Simulation summary

r2SCAN predicts that tetragonal MgF2 (magnesium fluoride) (space group P42/mnm) (rutile-type, (110)[001] shear, all other stress components relaxed) has a distance between the Mg-F neighbours that the load stretches most (at 0% shear strain) of 1.975 Å, a distance between the Mg-F neighbours that the load stretches most (at 1.4% shear strain) of 1.975 Å, a distance between the Mg-F neighbours that the load stretches most (at 3.5% shear strain) of 1.977 Å, a distance between the Mg-F neighbours that the load stretches most (at 7% shear strain) of 1.985 Å, a distance between the Mg-F neighbours that the load stretches most (at 10.5% shear strain) of 1.997 Å and a distance between the Mg-F neighbours that the load stretches most (at 14% shear strain) of 2.016 Å.